First-principles data

Ca$_{2}$(Se$_{2}$O$_{5}$)(SeO$_{3}$) (P-1, no. 2), electron transport / HSE06 + spin-orbit coupling / Seebeck coefficient at 900 K (doping 1e+18 per cm³): -732 μV/K / Seebeck coefficient at 900 K (doping 1e+19 per cm³): -533 μV/K / Seebeck coefficient at 900 K (doping 1e+20 per cm³): -334 μV/K / Seebeck coefficient at 900 K (doping 1e+21 per cm³): -127 μV/K